formula & space group & case & theory & remark & index of refraction (n) & birefringence Δn & expt. \\
\hline
Li2B4O7 & I41cd & - & B3LYP & of the electrons alone, at long wavelengths & 1.54 & 0.0503 & refractive index 1.5968 (at 1100 nm, in the basal plane, 293 K), size of the birefringence 0.055 (at 1014 nm) \\
gadolinium copper oxide & I4/mmm, #139 & single point on the r2SCAN geometry & PBEsol+U & on the structure from r²SCAN, of the electrons alone, at long wavelengths & 2.63 & 0.650 & - \\